Task: estimate the r2SCAN result for niobium on the gallium site in Al₇GaN₈ (space group No. 8) (alloy with ordered site occupancies) (remark: the spin is unsure).
Answer: local moment on the Nb atom (charge -1, in its PAW sphere) 1.62 μB